* intermetallic MoRuCo2 [I4/mmm]: r²SCAN electronic density of states near the Fermi level (within about 0.2 eV) 1.045 states/eV per atom, average v_F 2.692 10⁵ m/s
* intermetallic Mg4Pd3Cd [R-3m], using the Mg4Pd3Zn cell parameters: r²SCAN electronic density of states near the Fermi level (within about 0.2 eV) 0.337 states/eV per atom, arithmetic mean of the Voigt and Reuss shear moduli 36.48 GPa, VRH Young's modulus 98.30 GPa, elastic constant C11 178.9 GPa, elastic constant C12 81.95 GPa, elastic constant C13 63.30 GPa
* intermetallic TiFe4Ir [F-43m], ↑↑ spin arrangement: r²SCAN electronic density of states near the Fermi level (within about 0.2 eV) 0.847 states/eV per atom, spin polarisation in the vicinity of the Fermi level -58.54 %, maximum site-projected spin moment 2.692 μ_B
* intermetallic Ni3Mg [I4/mmm]: r²SCAN electronic density of states near the Fermi level (within about 0.2 eV) 0.874 states/eV per atom, average v_F 2.495 10⁵ m/s, spin polarisation in the vicinity of the Fermi level -66.76 %, maximum site-projected spin moment 0.692 μ_B
* Co2ZrSi2 (cobalt zirconium silicide) [I4/mmm]: mBEEF electronic density of states near the Fermi level (within about 0.2 eV) 0.400 states/eV per atom
* CaMnAsH [P4/nmm]: HSE electronic density of states near the Fermi level (within about 0.2 eV) 0.232 states/eV per atom, spin polarisation in the vicinity of the Fermi level -11.45 %, maximum site-projected spin moment 2.804 μ_B
* CoPdSi (cobalt palladium silicide) [P4/nmm]: MS-PBEl electronic density of states near the Fermi level (within about 0.2 eV) 0.705 states/eV per atom
* B2 IrAl [Pm-3m]: vdW-DF-cx electronic density of states near the Fermi level (within about 0.2 eV) 0.334 states/eV per atom, average v_F 4.012 10⁵ m/s
* ordered Ta0.5Nb0.5RuCu2 [Pmm2], uniaxial [001] strain of +1%: GGA-PBEsol electronic density of states near the Fermi level (within about 0.2 eV) 0.678 states/eV per atom, strain energy 0.519 meV atom⁻¹, axial stress under uniaxial loading (tensile positive) 1.185 GPa
* Pt3Tl2SeS [R3m]: r²SCAN (remark: doubtful: it relaxed to a cell whose proportions differ from the given one's by over 8%) electronic density of states near the Fermi level (within about 0.2 eV) 0.540 states/eV per atom, arithmetic mean of the Voigt and Reuss shear moduli 9.14 GPa, VRH Young's modulus 25.05 GPa, elastic constant C11 90.43 GPa, elastic constant C12 81.13 GPa, elastic constant C13 24.18 GPa
* intermetallic Rh3Co4Pt [Pmm2]: r²SCAN electronic density of states near the Fermi level (within about 0.2 eV) 0.855 states/eV per atom, spin polarisation in the vicinity of the Fermi level -36.58 %, maximum site-projected spin moment 2.123 μ_B
* BeCu2PbSe4 [I-42m]: r²SCAN electronic density of states near the Fermi level (within about 0.2 eV) 0.361 states/eV per atom
* CTe2 [Cmce], at 3 GPa: r²SCAN electronic density of states near the Fermi level (within about 0.2 eV) 0.094 states/eV per atom
* NiSbSe4 [C2/m], at 1 GPa: r²SCAN+rVV10 electronic density of states near the Fermi level (within about 0.2 eV) 0.614 states/eV per atom
* intermetallic Co3Pd4Ni [Pmm2], uniaxial [010] strain of +1%: HSE12s electronic density of states near the Fermi level (within about 0.2 eV) 0.335 states/eV per atom, spin polarisation in the vicinity of the Fermi level -38.31 %, maximum site-projected spin moment 2.661 μ_B
* Ni4Pd3In3 [P2/m]: rVV10 electronic density of states near the Fermi level (within about 0.2 eV) 0.788 states/eV per atom
* intermetallic MnZn [P4/mmm], using the MnAl cell parameters: GGA-PBEsol electronic density of states near the Fermi level (within about 0.2 eV) 0.698 states/eV per atom, average v_F 3.703 10⁵ m/s, spin polarisation in the vicinity of the Fermi level -44.28 %, arithmetic mean of the Voigt and Reuss shear moduli 52.11 GPa, VRH Young's modulus 136.1 GPa, elastic constant C11 177.0 GPa
* intermetallic Ti3AuIn2 [P4/mmm]: LDA electronic density of states near the Fermi level (within about 0.2 eV) 0.951 states/eV per atom
* intermetallic Na2Hg2CaBi2 [R-3m], (0001) plane strained biaxially by -2%: TM electronic density of states near the Fermi level (within about 0.2 eV) 0.397 states/eV per atom
* intermetallic Sc3Ni2Ag [P4/mmm]: GGA-PBEsol electronic density of states near the Fermi level (within about 0.2 eV) 0.727 states/eV per atom
* HfCr3C2N2 [R-3m]: HSE (remark: not the ground state) electronic density of states near the Fermi level (within about 0.2 eV) 0.276 states/eV per atom, spin polarisation in the vicinity of the Fermi level 83.22 %, maximum site-projected spin moment 2.739 μ_B
* TiCo2P2 (titanium cobalt phosphide) [I4/mmm]: HSE electronic density of states near the Fermi level (within about 0.2 eV) 0.249 states/eV per atom, spin polarisation in the vicinity of the Fermi level -8.94 %, maximum site-projected spin moment 0.733 μ_B
* intermetallic Ni2Al [I4/mmm]: LDA electronic density of states near the Fermi level (within about 0.2 eV) 0.599 states/eV per atom, average v_F 4.101 10⁵ m/s
* PuSe2 (plutonium selenide) [P4/nmm]: r²SCAN electronic density of states near the Fermi level (within about 0.2 eV) 0.649 states/eV per atom, spin polarisation in the vicinity of the Fermi level 77.18 %, maximum site-projected spin moment 5.018 μ_B
* PtAs [P63/mmc]: GGA-PBEsol electronic density of states near the Fermi level (within about 0.2 eV) 0.475 states/eV per atom, average v_F 6.840 10⁵ m/s, arithmetic mean of the Voigt and Reuss shear moduli 26.56 GPa, VRH Young's modulus 75.52 GPa, elastic constant C11 192.9 GPa, elastic constant C12 140.3 GPa
* intermetallic NbCo4Al3 [I4/mmm]: r²SCAN+SOC electronic density of states near the Fermi level (within about 0.2 eV) 0.281 states/eV per atom, maximum site-projected spin moment 0.743 μ_B, largest absolute orbital contribution to an atom's magnetic moment 0.015 μ_B
* GaB4N2P3 [R3m]: HSE electronic density of states near the Fermi level (within about 0.2 eV) 0.091 states/eV per atom
* intermetallic RhNiAgTi3 [Amm2], using the RhNiAgAl3 cell parameters: r²SCAN electronic density of states near the Fermi level (within about 0.2 eV) 1.142 states/eV per atom
* W2AlC (tungsten aluminum carbide) [P6_3/mmc], applied [11-20]–[0001] shear of +1.12%: GGA-PBEsol electronic density of states near the Fermi level (within about 0.2 eV) 0.620 states/eV per atom, strain energy 0.733 meV atom⁻¹, shear stress 1.575 GPa
* intermetallic W5Sn [Cmmm]: r²SCAN electronic density of states near the Fermi level (within about 0.2 eV) 0.722 states/eV per atom
* intermetallic Ag3In [I4/mmm], uniaxial [001] strain of +1.6%: GGA-PBEsol electronic density of states near the Fermi level (within about 0.2 eV) 0.299 states/eV per atom, average v_F 12.11 10⁵ m/s, strain energy 0.611 meV atom⁻¹, axial stress under uniaxial loading (tensile positive) 0.445 GPa
* intermetallic NiCu6Zn [P4/mmm], (001) plane strained biaxially by -0.75%: BLYP electronic density of states near the Fermi level (within about 0.2 eV) 0.350 states/eV per atom